Be4CuMg (space group F-43m, #216) by SevenNet-0 (machine-learned potential) -> formation enthalpy 0.0 eV/atom
SbNbCS (space group Imm2, #44) by AM05 -> cell volume per atom 17 Å³/atom
4H-zinc(II) selenide (space group P63mc, #186) by GLLB-SC -> calculated energy gap 2.4 eV [experiment: ZnSe (F-43m): band gap 2.58 eV (298 K, direct)]
ordered Mg0.5Cd0.5S (space group I-42d, #122) by HSE06@PBE -> calculated energy gap 3.2 eV